DFT results

Interstitial nitrogen in IGZO (space group P2/m, monoclinic) (Ga and Zn ordered in rows, charge +1, spin 1, about Cs symmetry, nucleus: N with 1 O at 1.24 Å and 2 In at 2.26 Å, part of the defect and with the most spin) was studied in DFT-HSE06 (remark: this charge is never the stable one), where its isotropic ¹⁴N hyperfine coupling a equals 21.0 MHz, its axial ¹⁴N hyperfine coupling b (A∥ = a + 2b) equals -17.3 MHz, its quadrupole coupling eQVzz/h of ¹⁴N equals 1.55 MHz, its field-gradient asymmetry η equals 0.14, its net spin on the atom (in its Voronoi cell) equals 1.195 electrons and its net s spin on the atom (in its PAW sphere) equals 0.029 electrons.

Within DFT-r2SCAN, heavily doped Si (Fd-3m) with As substituting for 0.463% of the host atoms (2.3×10²⁰ cm⁻³) (neutral dopants on a regular lattice, r2SCAN cell of the dopant-free crystal) (remark: not checked against measurements) is found to have a change from spin-orbit coupling in the Fermi level's depth in the band (undoped host with as many electrons in rigid bands) of 0.000 eV.

one HCl molecule on free-standing monolayer h-BN with a ten-atom hole (two fused rings) whose 8 rim atoms each carry one H (the relaxed defect's two sides differ, and one is called the upper) was studied in RPBE-D3(0) on r²SCAN+rVV10 geometries (remark: r2SCAN+rVV10 missed its lab check on the few such cases measured), where its adsorption energy (in its physisorption well on the upper side, negative if bound) equals -0.271 eV and its adsorption energy (in its physisorption well on the way out below, negative if bound) equals -0.294 eV.

an isolated pair of neutral F and Sc atoms (lowest electronic state found, relative to the separate atoms) was studied in scalar-relativistic PBE0 (remark: not checked against measurements), where its interaction energy (0.125 Å apart) equals 9522.8 eV, its interaction energy (0.15 Å apart) equals 6975.0 eV, its interaction energy (0.2 Å apart) equals 4043.4 eV, its interaction energy (0.25 Å apart) equals 2522.0 eV, its interaction energy (0.3 Å apart) equals 1676.9 eV and its interaction energy (0.35 Å apart) equals 1178.9 eV.

the reaction Rh(acac)(CO)2* → Rh(acac)(CO)* + CO* on Rh(111) precovered with 23.5 B per nm² (1.57 nm² cell, acac: acetylacetonate) was studied in harmonic transition-state theory on RPBE//rev-vdW-DF2 (remark: the surface itself rearranges; the layer has a lower arrangement that the search missed; the search may have missed a lower arrangement of the layer; only an estimate, as no saddle converged; may be too fast, as any rise to the separated fragments isn't counted), where its log10 of the forward rate constant in s⁻¹ (200 °C) equals 4.3, its log10 of the forward rate constant in s⁻¹ (300 °C) equals 5.9 and its log10 of the forward rate constant in s⁻¹ (400 °C) equals 7.1.

the gas-phase reaction [BeEt2]2 → 2 BeEt2 was studied in a collision-limit estimate on CCSD(T)//PBE0-D3(BJ) (remark: not checked against measurements), where its log10 of an upper bound on the high-pressure rate constant in s⁻¹ (200 °C) equals 9.0, its log10 of an upper bound on the high-pressure rate constant in s⁻¹ (300 °C) equals 10.9 and its log10 of an upper bound on the high-pressure rate constant in s⁻¹ (400 °C) equals 12.2.

Within scalar-relativistic Hartree-Fock, an isolated pair of neutral H and Ti atoms (lowest electronic state found, relative to the separate atoms) (remark: not checked against measurements) is found to have an interaction energy (0.6 Å apart) of 40.12 eV, an interaction energy (0.7 Å apart) of 24.50 eV, an interaction energy (0.8 Å apart) of 15.68 eV, an interaction energy (0.9 Å apart) of 10.29 eV, an interaction energy (1 Å apart) of 6.717 eV and an interaction energy (1.1 Å apart) of 4.176 eV.

(111) cleavage through a layer of substitutional Ta on Al sites in aluminum (space group Fm-3m, cubic) (Ta areal density 3.63 nm⁻², i.e. 1 per 4 in-plane primitive cells, uncharged cell, interlayer spacing 2.30 Å at the cut) was studied in DFT-r2SCAN, where its rigid separation energy (at a rigid opening of 2.2 Å) equals 2.022 J/m² and its rigid separation energy (rigidly separated, far apart) equals 2.249 J/m².

Within DFT-HSE06, a substitutional antimony impurity at the gallium site in wurtzite gallium(III) nitride (ground-state configuration in each charge state) (remark: not checked against measurements) is found to have a relaxation volume (charge +1, Fermi level at the valence band top) of 10.1 Å³, a relaxation volume (charge +1, Fermi level at the conduction band bottom) of 16.2 Å³, a slope of the formation energy with tensile biaxial strain in the (001) plane (charge +1, Fermi level at the valence band top) of -201 meV/% and a slope of the formation energy with tensile strain under uniaxial stress along [100] (charge +1, Fermi level at the valence band top) of -68 meV/%.

Within RPBE + dilute-defect thermodynamics, a silicon-on-palladium antisite in palladium silicide (space group P-62m, hexagonal) (Pd site, Wyckoff position 3g) (remark: not checked against measurements; the crystal distorts easily, so it may depend on the cell; may depend on the cell's size) is found to have an effective formation energy at low temperature (stoichiometric crystal) of 1.82 eV.

Within DFT-PBEsol, the band of the torsion of CH3 bonded to C (one mode per cell) at the reacting site after the step O-H* + Mo(NtBu)2(NMe2)2 → O-Mo(NtBu)2(NMe2)* + HNMe2 on Q³ α-cristobalite SiO2(101) surface (4.9 SiOH nm⁻²) (supercell cross-section 1.6 nm²) (remark: not checked against measurements; the product may have lower forms) is found to have an infrared intensity (per cell, field normal to the surface) of 0.4 km/mol.

Within HSE06 ΔSCF, a Zn atom (bonded to 5 O at 1.89 to 2.29 Å; 0.4 Å into the amorphous InGaZn4O7 from the interface) in a stack of non-crystalline Al2O3 layer over a non-crystalline InGaZn4O7 underlayer (remark: atoms' shifts narrowly missed their lab check; one small model of the interface) is found to have a core-level Zn 2p binding-energy shift (relative to the mean line inside the amorphous InGaZn4O7) of 0.38 eV.

interstitial H near the interface of amorphous HfO2 on amorphous InGaZnO4 (5.4 Å into the amorphous InGaZnO4 from interface 2, bonded to 1 O at charge +1, bonded to 1 O at charge -1) was studied in DFT-r2SCAN (remark: one site in one model; shallow levels aren't counted; its depth differs with its charge), where its stable charge across the gap of amorphous InGaZnO4 equals 1 e.

Within PBEsol ΔSCF on HSE06 geometries, an Al atom (bonded to 1 H at 1.62 Å and 4 O at 1.74 to 1.94 Å; bonded to the added H; 1.2 Å into the amorphous Al2O3 from the interface) at interstitial H (charge -1; 0.5 Å into the amorphous Al2O3 from the interface) in a stack of non-crystalline Al2O3 layer over a non-crystalline SiO2 underlayer (remark: atoms' shifts narrowly missed their lab check; one small model of the interface; includes a wider rearrangement of the stack; the frozen core made Al's shifts 12% off in test molecules) is found to have a core-level Al 2p binding-energy shift (relative to the mean line inside the amorphous Al2O3 without the defect) of -0.72 eV, an initial-state part of the Al 2p shift (relative to the mean line inside the amorphous Al2O3 without the defect) of -0.57 eV and a final-state (screening) part of the Al 2p shift (relative to the mean line inside the amorphous Al2O3 without the defect) of -0.15 eV.

Within DFT-r2SCAN, an extra Al atom in amorphous SiOCN with 11% H (charge +2, mean over cells' lowest sites) (remark: the glass is a bond-switching model; charge or spin leaves the guest in some cells) is found to have a Bader charge of Al of 2.33 e and a net spin moment of 1 μB.

the second transition state in the aqueous cleavage of the Si-H bond of Si(SiH3)(PH2)(OH)-H (a cluster model of silicon with phosphorus) by OH⁻ (3 further explicit waters, etchant at 1 mol/L, associative path; at this point: Si-H breaks) was studied in B3LYP-D4/C-PCM, where its Si-H distance (bond to the leaving group) equals 2.198 Å and its magnitude of the imaginary frequency equals 300 cm-1.